- Nb2SSe3 in P3m1, neutral B interstitial, 24-atom cell: r²SCAN+rVV10 (remark: doubtful) density of states within about 0.4 eV of the Fermi energy 0.435 states/eV per atom
- NbMoS4 in Cm, Bi substituting for S (site 1 of 4), 1 in 24: r²SCAN+rVV10 density of states within about 0.4 eV of the Fermi energy 0.376 states/eV per atom
- tetragonal BiAlCa₄ in P4mm, sodium substituting for calcium (5-fold site), 1 out of 16: DFT (PBE) density of states within about 0.4 eV of the Fermi energy 0.618 states/eV per atom
- hexagonal MoRu in P$\bar{6}$m2, #187, point defect $\mathrm{W_{Mo}}$, substituted fraction x = 1/18: r2SCAN meta-GGA density of states within about 0.4 eV of the Fermi energy 0.890 states/eV per atom
- triclinic SnGeSb$_{4}$Te$_{8}$ in P$\bar{1}$, #2, point defect $\mathrm{Sb_{Te}}^{×}$ (site 1 of 4), supercell of 28 atoms: DFT (PBEsol) density of states within about 0.4 eV of the Fermi energy 0.429 states/eV per atom
- cubic Ni$_{3}$Zn in Pm$\bar{3}$m, #221, point defect $\mathrm{Cu_{Zn}}$, 12.5% Cu doping: DFT (PBEsol) density of states within about 0.4 eV of the Fermi energy 1.264 states/eV per atom, spin polarization around the Fermi energy -31.48 %, net spin magnetisation per cell 9.172 Bohr magnetons, highest spin moment of any atom 0.401 Bohr magnetons
- monoclinic TaWMoAs$_{2}$P in Cm, #8: DFT (PBEsol) density of states within about 0.4 eV of the Fermi energy 0.442 states/eV per atom
- rhombohedral HfZrCN in R3m, #160: SCAN density of states within about 0.4 eV of the Fermi energy 0.230 states/eV per atom